Computed values

Compound; System; Theory; Remark; CBM depth below vacuum [eV]
indium monoselenide; atomically thin sheet, ε_biax = +1% in plane; r2SCAN; -; 3.66
Sb2OTe2; atomically thin sheet, ε_biax = +0.75% in plane; PBE; -; 3.70
WSSe; atomically thin sheet; PBE; doubtful; 3.09
hafnium diselenide; atomically thin sheet, ε_biax = -0.8% in plane; HSE06@PBE; -; 4.63
VSeTe; atomically thin sheet, at the lattice parameters of MoSeTe; PBE; doubtful; 4.73
Ba3SnO4; atomically thin sheet, +1% uniaxial strain along the shortest lattice vector; HSE06@PBE; doubtful; 2.94
ordered InSe0.5S0.5; atomically thin sheet; revTPSS; doubtful; 4.43
ordered MoSe0.5S1.5; atomically thin sheet; LDA; doubtful; 4.03
germanium monosulfide; atomically thin sheet, in-plane uniaxial ε = -0.8%, ⊥ shortest lattice translation; LDA; -; 3.76
magnesium chloride; atomically thin sheet; PBEsol; -; 2.19
VSe2; sheet; HSE06; -; 5.24
WSTe; sheet; HSE06@PBE; doubtful; 4.12
antimony selenide; atomically thin sheet; RPBE; -; 4.31
ZnSiBr6; atomically thin sheet; PBEsol; -; 4.32
InSbSTe2; sheet, on the lattice of BiSbSTe2; PBE; doubtful; 5.34
As4S3Se3; sheet; LDA; -; 5.14